Computed values

* [Zn(C$_2$H$_6$O$_7$P$_2$)(H$_2$O)$_4$](aq), octahedral, singlet, ligand bound by 2 phosphoryl O, protonated at alcohol O and phosphoryl O ×2; ligand, in any protonation state: 1-hydroxyethane-1,1-diphosphonate: B3LYP-D4/C-PCM with 12 explicit outer waters mean bond length from Zn to the ligand's phosphoryl O 2.095 Å, mean bond length from Zn to water 2.156 Å, number of hydrogen bonds donated to the outer waters 7, number of hydrogen bonds accepted from the outer waters 8
* aqueous [Zn(H$_2$PO$_4$)(H$_2$O)$_5$]⁺ ion, octahedral, singlet, ligand bound by 1 phosphoryl O, protonated at phosphoryl O ×2; ligand, in any protonation state: phosphate: B3LYP-D4/C-PCM with 12 explicit outer waters mean bond length from Zn to the ligand's phosphoryl O 2.083 Å, mean bond length from Zn to water 2.155 Å, number of hydrogen bonds donated to the outer waters 9, number of hydrogen bonds accepted from the outer waters 6